NaGdTi₂O₆ (Pmn2₁, #31), pair: Gd Na
functional: PET-OMATPES, in a cluster expansion on structures that the potential relaxed and DFT didn't
ordering energy from an MLIP-based cluster expansion: -10 meV atom⁻¹